Relaxed structures from a DFT study of the reaction Ti(CH3)Cl3* → Ti(CH2)Cl3* + H* on Al-terminated γ-TiAl(110) precovered with 8.8 H per nm²

They can include metastable forms and reference structures, such as a clean host or a free molecule. Learned potentials proposed many of the starting structures, and made any amorphous part.

A slab (Al48H12Ti36), relaxed in rev-vdW-DF2 with the first 48 atoms held:
96
Lattice="12.1905 0 0 -4.0635 11.2331 0 0 0 25" pbc="T T F"
Al 0 1.404 6
Al 4.064 1.404 6
Al 8.127 1.404 6
Al 0 4.212 6
Al 4.064 4.212 6
Al 8.127 4.212 6
Al 0 7.021 6
Al 4.064 7.021 6
Al 8.127 7.021 6
Al 0 9.829 6
Al 4.064 9.829 6
Al 8.127 9.829 6
Ti 2.032 0 7.404
Ti 6.095 0 7.404
Ti 10.159 0 7.404
Ti 2.032 2.808 7.404
Ti 6.095 2.808 7.404
Ti 10.159 2.808 7.404
Ti -2.032 5.617 7.404
Ti 2.032 5.617 7.404
Ti 6.095 5.617 7.404
Ti -2.032 8.425 7.404
Ti 2.032 8.425 7.404
Ti 6.095 8.425 7.404
Al 0 1.404 8.808
Al 4.064 1.404 8.808
Al 8.127 1.404 8.808
Al 0 4.212 8.808
Al 4.064 4.212 8.808
Al 8.127 4.212 8.808
Al 0 7.021 8.808
Al 4.064 7.021 8.808
Al 8.127 7.021 8.808
Al 0 9.829 8.808
Al 4.064 9.829 8.808
Al 8.127 9.829 8.808
Ti 2.032 0 10.212
Ti 6.095 0 10.212
Ti 10.159 0 10.212
Ti 2.032 2.808 10.212
Ti 6.095 2.808 10.212
Ti 10.159 2.808 10.212
Ti -2.032 5.617 10.212
Ti 2.032 5.617 10.212
Ti 6.095 5.617 10.212
Ti -2.032 8.425 10.212
Ti 2.032 8.425 10.212
Ti 6.095 8.425 10.212
Al 0.008 1.443 11.608
Al 4.049 1.382 11.607
Al 8.128 1.382 11.611
Al 0.003 4.227 11.636
Al 4.094 4.212 11.601
Al 8.092 4.197 11.602
Al -0.014 7.012 11.63
Al 4.083 7.041 11.607
Al 8.12 7.013 11.588
Al -0.032 9.814 11.622
Al 4.086 9.83 11.625
Al 8.136 9.844 11.584
Ti 6.084 2.731 13.045
Ti 6.088 5.649 13.046
Ti 2.023 11.18 13.046
Ti 1.951 0.005 13.089
Ti 10.29 0.016 13.073
Ti 2.122 2.836 13.072
Ti 10.106 2.819 13.055
Ti 2.115 5.634 13.062
Ti 10.064 5.603 13.059
Ti -2.156 8.425 13.084
Ti 2.028 8.413 13.052
Ti 6.218 8.469 13.07
Al 4.031 1.342 14.336
H 5.904 1.338 14.331
Al 8.101 1.337 14.318
H 10.005 1.412 14.347
Al -0.022 1.526 14.327
H 9.79 4.202 14.34
Al -0.005 4.255 14.289
Al -0.029 6.99 14.299
Al 4.126 7.089 14.324
H 6.194 7.053 14.331
Al -0.053 9.781 14.317
H 1.867 9.799 14.347
Al 4.091 9.834 14.298
H 1.856 1.431 14.356
H 2.398 4.239 14.355
Al 4.233 4.209 14.375
Al 7.952 4.177 14.366
H -2.168 7.008 14.359
H 2.218 7.03 14.358
Al 8.1 6.992 14.355
H -2.278 9.834 14.367
H 6.262 9.857 14.375
Al 8.104 9.864 14.766
H 8.121 9.858 16.372
